DFT results

- intermetallic Ir$_{5}$In$_{2}$Sn$_{5}$ (I4mm): r²SCAN rigidity modulus 64 GPa, modulus of elasticity in tension 169 GPa
- intermetallic Pt$_{3}$AuBi$_{8}$ (R$\bar{3}$): r²SCAN rigidity modulus 29 GPa, modulus of elasticity in tension 78 GPa
- Ba4Ag3Zn (Pmm2): r2SCAN+rVV10 rigidity modulus 9 GPa, modulus of elasticity in tension 23 GPa
- CdC2O4 (P21/c): r2SCAN+rVV10 rigidity modulus 29 GPa, modulus of elasticity in tension 75 GPa
- TiOF (P4/mmm): DFT-LDA rigidity modulus 111 GPa, modulus of elasticity in tension 286 GPa
- intermetallic Sc$_{3}$Ga$_{3}$Al (Cmcm): r²SCAN rigidity modulus 58 GPa, modulus of elasticity in tension 143 GPa
- scandium hafnium nitride Sc$_{4}$HfN$_{5}$ (I4/mmm): r²SCAN rigidity modulus 178 GPa, modulus of elasticity in tension 423 GPa
- CsLi2BS3 (Pnma): r2SCAN+rVV10 rigidity modulus 13 GPa, modulus of elasticity in tension 33 GPa
- yttrium nickel zinc germanide Y$_{3}$NiZn$_{3}$Ge$_{2}$ (P$\bar{6}$2m): r²SCAN rigidity modulus 53 GPa, modulus of elasticity in tension 134 GPa
- Ge$_{2}$S$_{3}$ (C2): r2SCAN+D4 rigidity modulus 11 GPa, modulus of elasticity in tension 28 GPa; vs lab value: Ge2S3 (amorphous): shear modulus = 10.46 GPa (glass, listed for glass transition range)
- gallium bismuth phosphide Ga$_{2}$BiP (I$\bar{4}$2d): r²SCAN rigidity modulus 39 GPa, modulus of elasticity in tension 96 GPa
- CaMg$_{3}$C$_{4}$O$_{12}$ (R$\bar{3}$): r²SCAN rigidity modulus 57 GPa, modulus of elasticity in tension 146 GPa
- cobalt aluminum germanide Co$_{5}$Al$_{4}$Ge (P4/mmm): GGA-PBEsol rigidity modulus 97 GPa, modulus of elasticity in tension 250 GPa
- zirconium sulfide Zr$_{2}$S$_{3}$ (C2/m): r²SCAN rigidity modulus 50 GPa, modulus of elasticity in tension 125 GPa
- lithium titanium oxide LiTi$_{2}$O$_{4}$ (C2/m): r²SCAN rigidity modulus 68 GPa, modulus of elasticity in tension 179 GPa
- lanthanum telluride La$_{4}$Te$_{7}$ (P$\bar{4}$2m): r2SCAN+rVV10 rigidity modulus 28 GPa
- thulium manganese germanide TmMnGe (Pnma): r²SCAN rigidity modulus 61 GPa, modulus of elasticity in tension 149 GPa
- cadmium manganese telluride Cd$_{2}$MnTe$_{3}$ (P3m1): r²SCAN rigidity modulus 14 GPa, modulus of elasticity in tension 37 GPa
- AlGeTe$_{3}$ (P$\bar{3}$1m): r²SCAN rigidity modulus 13 GPa, modulus of elasticity in tension 31 GPa
- intermetallic SrCdBi$_{2}$ (I4/mmm): r²SCAN rigidity modulus 22 GPa, modulus of elasticity in tension 54 GPa
- scandium selenide Sc$_{3}$Se$_{4}$ (R$\bar{3}$m): r²SCAN rigidity modulus 20 GPa, modulus of elasticity in tension 50 GPa
- GaBa$_{2}$GeN (P2$_{1}$/m): r2SCAN+rVV10 rigidity modulus 26 GPa, modulus of elasticity in tension 65 GPa
- ordered Sn$_{0.75}$Si$_{0.25}$O$_{2}$ (Immm): r²SCAN rigidity modulus 103 GPa, modulus of elasticity in tension 266 GPa
- W5N6 (P63/mcm): r2SCAN+rVV10 rigidity modulus 247 GPa, modulus of elasticity in tension 604 GPa